DFT results

| formula | space group | system | theory | remark | result |
|---|---|---|---|---|---|
| β-Si3N4 | P63/m | Al-for-Si substitution (Al(Si)), total magnetic moment 1 μB for q = 0 and 0 μB for q = -1 | r²SCAN | from an extrapolated curve; such barriers missed their lab check, and real ones can be far lower | ΔE_b for hole capture, q = -1 (classical, from potential energy curves along the configuration coordinate) 0.02 eV; nonradiative hole capture barrier in the Marcus approximation, charge state -1 before capture 0.03 eV |
| GaN | - | F-for-N substitution paired with a missing Ga atom (F(N)–V(Ga)), total magnetic moment 1 μB for q = 0 and 0 μB for q = -1 | r²SCAN | from an extrapolated curve; such barriers missed their lab check, and real ones can be far lower | ΔE_b for hole capture, q = -1 (classical, from potential energy curves along the configuration coordinate) 0.59 eV |
| alpha-quartz SiO2 | P3221 | vacancy of Si, net spin 1 μB at charge -1 and 0 μB at charge -2, in a metastable form at charge -1 | HSE | one charge is never the lowest (negative U); from an extrapolated curve; such barriers missed their lab check, and real ones can be far lower | ΔE_b for hole capture, q = -2 (classical, from potential energy curves along the configuration coordinate) 1.42 eV |
| 4H-SiC | P63mc | Si self-interstitial (Si(i)), total magnetization (μB): 0 for q = +4, 1 for q = +3, metastable minimum for q = +4 | HISS | one charge is never the lowest (negative U); an unsure charge correction; such barriers missed their lab check, and real ones can be far lower | ΔE_b for hole capture, q = +3 (classical, from potential energy curves along the configuration coordinate) 0.01 eV; nonradiative hole capture barrier in the Marcus approximation, charge state +3 before capture 0.01 eV |
| InGaZnO4 | P2/m | missing Zn atom (V(Zn)), ordered cations, spin moment of 1 μB in the -1 charge state and 0 μB in the -2 charge state | HISS | one charge is never the lowest (negative U); such barriers missed their lab check, and real ones can be far lower | electron capture barrier E_b (classical, CCD, initial charge state q = -1) 0.20 eV; Marcus barrier for conduction-band electron capture by the -1 charge state 0.25 eV; nonradiative hole capture barrier in the Marcus approximation, charge state -2 before capture 0.03 eV |
| α-Al2O3 | R-3c | C in an interstitial position (C(i)), total magnetic moment 0 μB for q = 0 and 1 μB for q = -1 | HISS | a lower electronic state was found; such barriers missed their lab check, and real ones can be far lower | electron capture barrier E_b (classical, CCD, initial charge state q = 0) 0.84 eV; Marcus barrier for conduction-band electron capture by the 0 charge state 0.58 eV; nonradiative hole capture barrier in the Marcus approximation, charge state -1 before capture 1.86 eV |
| InP | - | Au-for-In substitution (Au(In)), total magnetic moment 1 μB for q = -1 and 0 μB for q = -2 | HISS | from an extrapolated curve; such barriers missed their lab check, and real ones can be far lower | ΔE_b for hole capture, q = -2 (classical, from potential energy curves along the configuration coordinate) 1.16 eV |
| m-HfO2 | - | N in an interstitial position (N(i)), total magnetic moment 1 μB for q = +2 and 0 μB for q = +1 | HSE | the host also self-traps holes; from an extrapolated curve; such barriers missed their lab check, and real ones can be far lower | ΔE_b for hole capture, q = +1 (classical, from potential energy curves along the configuration coordinate) 0.01 eV |
| monoclinic ZrO2 | P21/c | S-for-O substitution (S(O)), 3-coordinate O site, mean O–Zr bond length 2.09 Å, spin-only moments 1 μB (charge +1) and 0 μB (charge 0) | DD-r2SCAN | it has rearranged away from the named sites; one charge is never the lowest (negative U); the host also self-traps holes; such barriers missed their lab check, and real ones can be far lower | ΔE_b for hole capture, q = 0 (classical, from potential energy curves along the configuration coordinate) 0.38 eV; nonradiative hole capture barrier in the Marcus approximation, charge state 0 before capture 0.09 eV |
| AlN | - | Be-for-Al substitution paired with a missing Al atom (Be(Al)–V(Al)), total magnetic moment 2 μB for q = +2 and 1 μB for q = +1 | HISS | the same atoms are lower as another defect; such barriers missed their lab check, and real ones can be far lower | ΔE_b for hole capture, q = +1 (classical, from potential energy curves along the configuration coordinate) 0.07 eV; nonradiative hole capture barrier in the Marcus approximation, charge state +1 before capture 0.07 eV |
| Si | - | divacancy (V(Si)–V(Si)), total magnetic moment 1 μB for q = +1 and 0 μB for q = 0 | HSE | may be a broken-symmetry spin state; such barriers missed their lab check, and real ones can be far lower | ΔE_b for hole capture, q = 0 (classical, from potential energy curves along the configuration coordinate) 0.13 eV; nonradiative hole capture barrier in the Marcus approximation, charge state 0 before capture 0.01 eV |
| beta-Ga2O3 | C2/m | Cr on Ga's site, on the Ga site with 4 O neighbours at a mean 1.84 Å, net spin 1 μB at charge +2 and 2 μB at charge +1, in a metastable form at charge +1 | r²SCAN | the host also self-traps holes; such barriers missed their lab check, and real ones can be far lower | ΔE_b for hole capture, q = +1 (classical, from potential energy curves along the configuration coordinate) 0.02 eV; nonradiative hole capture barrier in the Marcus approximation, charge state +1 before capture 0.03 eV |
| zircon-type HfSiO4 | - | P-for-Si substitution (P(Si)), total magnetic moment 0 μB for q = -1 and 1 μB for q = -2 | DD-r2SCAN | it has rearranged away from the named sites; one charge is never the lowest (negative U); from an extrapolated curve; such barriers missed their lab check, and real ones can be far lower | electron capture barrier E_b (classical, CCD, initial charge state q = -1) 0.41 eV; Marcus barrier for conduction-band electron capture by the -1 charge state 0.36 eV |
| bixbyite In2O3 | - | missing In atom (V(In)), 6-coordinate In site, mean In–O bond length 2.19 Å, spin-only moments 2 μB (charge +1) and 1 μB (charge 0) | r²SCAN | the same atoms are lower as another defect; such barriers missed their lab check, and real ones can be far lower | electron capture barrier E_b (classical, CCD, initial charge state q = +1) 0.48 eV; Marcus barrier for conduction-band electron capture by the +1 charge state 0.58 eV |
| hexagonal La2O3 | P-3m1 | Zr-for-La substitution (Zr(La)), total magnetization (μB): 0 for q = +1, 1 for q = 0, metastable minimum for q = +1 | DD-r2SCAN | from an extrapolated curve; such barriers missed their lab check, and real ones can be far lower | electron capture barrier E_b (classical, CCD, initial charge state q = +1) 0.02 eV; Marcus barrier for conduction-band electron capture by the +1 charge state 0.03 eV |
| HfZrO4 | Pc | W-for-Hf substitution (W(Hf)), total magnetic moment 3 μB for q = -1 and 2 μB for q = -2 | r²SCAN | one charge is never the lowest (negative U); from an extrapolated curve; such barriers missed their lab check, and real ones can be far lower | electron capture barrier E_b (classical, CCD, initial charge state q = -1) 0.13 eV; Marcus barrier for conduction-band electron capture by the -1 charge state 0.14 eV |